r²SCAN+rVV10 run on Si(110) slab with H atoms on the remaining surface sites, band of the bend of GeH bonded to Ge and two Si (2 modes per cell) at the reacting site after the step BH3(g) → BH2* + H* (at two bonded surface atoms (bare Ge and bare Ge)), 1.3 nm² supercell (remark: the product may have lower forms) finished: harmonic freq. (intensity-weighted avg.) = 576 cm⁻¹, harmonic frequency with H replaced by D = 412 cm⁻¹
rev-vdW-DF2 run on Mo(CH3C(CH2)(CH3)N)((CH3)3CN) adsorbed on Mo/Si-terminated tetragonal MoSi2(110) (remark: this method missed its lab check) finished: formation energy referenced to solid Mo and gas-phase CH₄, NH₃ and H₂ = 4.58 eV
HSE06 (relaxed in HSE06) run on vacant O site in low-density amorphous InGaZnO₄ (mass density 5.24 g/cm³), 29 sampled electron trap sites, EF at the CBM (remark: a learned potential made the glass; not checked against measurements) finished: site fraction with stable q = +2 = 34 %
DFT-PBEsol run on (101) surface of α-cristobalite SiO₂ with 4.9 Q³ silanols/nm², band of the twist of CH2 bonded to C and O (mixed with the rock of CH3 bonded to C; 3 modes per cell) at the reacting site after the step O-H* + Hf(OEt)4 → O-Hf(OEt)3* + EtOH, 1.6 nm² supercell (remark: not checked against measurements; the product may have lower forms) finished: out-of-plane IR intensity per cell = 0.8 km/mol
rev-vdW-DF2 run on Rh(CO)₂_ad on the RhAl(110) facet terminated by both Al and Rh in the presence of 11.9 preadsorbed aluminum atoms per nm², 1.01 nm² surface supercell finished: shortest adsorbate-to-substrate Rh–Al bond distance = 2.49 Å, intramolecular Rh–C bond length of the adsorbed species = 1.93 Å, intramolecular C–O bond length of the adsorbed species = 1.15 Å
HSE06 ΔSCF on r²SCAN+rVV10 geometries run on bare r-TiO₂(110) (rutile phase), Cl atom (in ClMoO2; bonded to Mo) of reacted MoO2Cl2 (split into ClMoO2 (on O and Ti) and Cl (on Ti)), surface coverage 0.87 nm⁻² (remark: not checked against measurements; other products may be lower) finished: Cl 2p3/2 XPS chemical shift referenced to the Cl atom bonded to Mo in the free MoO₂Cl₂ molecule = -1.01 eV
ωB97M-V//ωB97X-D3(BJ) run on the gas-phase dissociation TiH(iPr)3⁺ (rearranged) → Ti(iPr)3 + H⁺ (remark: not checked against measurements) finished: reaction energy for dissociation at 0 K = 10.66 eV
DFT-HSE06 run on m-zirconium dioxide, C_O–Y_Zr pair, charge 0, spin 1/2, on the O site with 3 Zr at a mean 2.09 Å, about C1 symmetry, nucleus: O with 1 C at 1.44 Å and 3 Zr at 2.24 to 2.26 Å, 1.44 Å from the atom with the most spin finished: p-orbital spin population in the atom's PAW sphere = 0.046 electrons
DFT-r2SCAN run on zinc-blende GaP [F-43m], Pt on Ga's site, in its lowest form at each charge (remark: the spin is unsure; not checked against measurements) finished: (0/1-) thermodynamic transition level above the valence band edge = 0.77 eV, pressure derivative of the (0/-1) level position above the valence-band maximum = -10 meV/GPa, linear pressure coefficient of E_CBM − ε(0/-1) = -9 meV/GPa
DD-PBE0 on HSE06 geometries run on wurtzite AlN [P63mc], Ge on Al's site next to interstitial N, charge -1, spin 1/2, about Cs symmetry (remark: this charge is never the stable one) finished: total spin population on the Al atoms = 0.17 electrons, total spin population on the Ge atoms = 0.31 electrons, total spin population on the N atoms = 0.52 electrons
LAK on r²SCAN geometries run on amorphous mixed oxide of indium, gallium and zinc in the atomic proportions 2:1:1, Zn atom (bonded to 4 O; 2.52 Å from the defect) at an O vacancy with one H 2.9 Å away (charge -1; as H on metal; the missing O was bonded to 2 In, 1 Ga and 1 Zn; the metals nearest to the vacant site are Ga at 1.6 Å, In at 1.9 Å, Zn at 2.3 Å, In at 2.3 Å and Zn at 3.0 Å) (remark: such values missed their lab check; a learned potential made the glass; it may ionize in a larger cell; metals trap two of the electrons, and in HSE06 such forms are almost never as stable as charge +1) finished: ⁶⁷Zn NMR quadrupolar coupling parameter C_Q = 23.4 MHz
DD-PBE0 on HSE06 geometries run on β-Ga2O3 [C2/m], Al on Ga's site next to Mg on Ga's site, charge +1, spin 1, on the Ga site with 6 O at a mean 2.00 Å and the Ga site with 6 O at a mean 2.00 Å, about C1 symmetry, nucleus: Ga with 4 O at 1.81 to 1.92 Å, 1.92 Å from the atom with the most spin finished: ⁶⁹Ga quadrupole coupling constant = 34.1 MHz, spin density integrated over the atom's Voronoi cell = -0.005 electrons
DFT-r2SCAN run on W segregant at the N-terminated Cu(111)/TiN(111) coincidence interface, areal solute density 1/0.66 nm⁻², commensurate 4:3 surface cells, θ = 30°, ε(TiN) = -2.4%, -2.4% (remark: not checked against measurements; an idealized interface, with no sites tried inside the TiN; the two sides sheared, so it depends on the coverage) finished: free-surface segregation energy in copper, solute on the Cu fracture surface, referenced to a bulk substitutional site (negative if bound) = 0.04 eV
r²SCAN+rVV10 run on Si/Ce co-doped tetragonal Hf₀.₅Zr₀.₅O₂ (P42/nmc) with 6.25% Si and 6.25% Ce on the cation sites, zero stress, one Hf₁₄Zr₁₄Si₂Ce₂O₆₄ special quasirandom structure (SQS) (remark: the tetragonal cell is distorted, and is tetragonal only on average) finished: Bader charge of Si (average) = 3.31 e, Bader charge of Hf (average) = 2.74 e, Bader charge of Zr (average) = 2.69 e, Bader charge of Ce (average) = 2.43 e, Bader charge of O (average) = -1.37 e
ωB97M-V with measured sublimation enthalpies and rev-vdW-DF2's formation energy of the solid run on 5 Ti(N(CH₃)₂)4(g) + 6 SiH₃Cl(g) → Ti₅Si₃(s) + 3 SiH₂Cl₂(g) + 20 CH₃NCH₂(g) + 16 H₂(g) (remark: this method missed its lab check) finished: heat of reaction at 298 K (ΔH) = 19.78 eV
rev-vdW-DF2//r²SCAN+rVV10 run on Rh(111) slab, initially bare, with N surface coverage of 1.3 atoms per square nanometre, reaction 1/2 N2(g) → N(surface), surface unit cell of 0.75 nm² (remark: r2SCAN+rVV10 missed its lab check; its electronic state is in doubt; r2SCAN+rVV10's magnetism here may be an artefact) finished: cumulative average reaction energy up to this coverage, starting from zero = -0.49 eV
RPBE-D3(0) on r²SCAN+rVV10 geometries run on single O atom on free-standing graphene with a six-atom, one-ring hole whose 6 edge atoms are each terminated by one F (remark: barely checked against measurements) finished: energy released on binding the free atom at its most stable site = 2.63 eV, E_ads(½ O₂) at the deepest site = 0.26 eV, relative stability vs an adatom on the pristine sheet at the deepest site (negative = more stable) = -0.81 eV
DFT-PBEsol run on hydroxylated (1̄11)-oriented monoclinic HfO₂ surface with 2.3 × 10¹⁴ terminal and 2.3 × 10¹⁴ bridging OH per cm², band of the Hf-O stretch of O bonded to three Hf and Si (one mode per cell) at the reacting site after the step O-H* + SiCl4 → O-SiCl3* + HCl, 1.3 nm² supercell (remark: not checked against measurements; the product may have lower forms; less sure, as it couples to atoms that were held; rough, from few k-points) finished: in-plane infrared intensity Ix + Iy per cell = 7.2 km/mol
RPBE//rev-vdW-DF2 run on N₂H₄* → 2 NH₂* on O-precovered Ru(0001) (5.9 O/nm²), 1.02 nm² cell finished: forward activation barrier from the adsorbed reactant = 0.42 eV, reverse activation barrier from the separately adsorbed products = 1.41 eV, TS energy shift, covered minus clean surface, gas-referenced = 0.03 eV
optB88-vdW on rev-vdW-DF2 geometries run on clean iridium (111) surface, ordered monolayer of the amine C6H7N (R-NH2 → RNH2*, R = phenyl) (remark: this kind of calculation missed its lab check; at one density or more, not every molecule is bonded to the surface) finished: coverage Γ of lowest E per molecule (tested at 3.93, 4.49 and 5.24) = 3.93 molecules/nm²
r²SCAN+rVV10 on rev-vdW-DF2 geometries run on clean h-La₂O₃(0001) surface, ordered monolayer of the amine C6H7N (R-NH2 → RNH2*, R = phenyl) (remark: not checked against measurements; a small difference, which magnifies errors) finished: differential reaction energy per molecule from 2.99 to 3.74 molecules/nm² (negative = favorable) = -1.1 eV, differential reaction energy per molecule from 3.74 to 4.99 molecules/nm² (negative = favorable) = -0.3 eV
r²SCAN+rVV10 run on the (101) surface of rutile (P42/mnm) GeO2, with water at a chemical potential of -1.5 eV from a free molecule's energy at 0 K, lowest termination found (remark: not checked against measurements) finished: water uptake per unit area = 4.3 H2O per nm²
transition-state theory on r²SCAN+rVV10 run on otherwise clean GaSb(110), reaction In(CH3)2* → InCH3* + CH3* (decomposition of an adsorbed fragment; the group's CH3 moves to a surface Ga atom that is three or more bonds from its site, and its In atom bonds to a surface Ga atom that is bonded to its site) at two bonded surface atoms (Ga-CH3 and Sb-In(CH3)2), 1.58 nm² cell (remark: this method missed its lab check on barriers; the surface rearranged as it relaxed) finished: log10[k(400 °C)/s⁻¹] = 4.9, log10[k(550 °C)/s⁻¹] = 6.5, log10[k(700 °C)/s⁻¹] = 7.7
DFT-HSE06 run on hexagonal gallium(III) nitride, Nb_Ga, charge +1, spin 1/2, about C1 symmetry, nucleus: Ga with 4 N at 1.92 to 1.97 Å, 3.24 Å from the atom with the most spin (remark: the isotropic part lacks core polarization) finished: ⁶⁹Ga isotropic hyperfine coupling = 81.5 MHz, ⁶⁹Ga anisotropic hyperfine parameter b (A∥ = a + 2b) = 3.86 MHz